Experimentally, Fe0.5Ni0.5 (alloy, Fm-3m) has an ordered moment of 2.54 μB (single crystal, for Fe, 300 K, disordered, neutron scattering). We ran PBE on L10 NiFe (space group P4/mmm) and found that its average DOS within approximately ±0.2 eV of the Fermi level is 0.636 states/eV per atom, its Fermi velocity averaged over the Fermi surface is 4.658 10⁵ m/s, its degree of spin polarisation around E$_F$ is -45.52 % and its highest spin moment of any atom is 2.630 μB.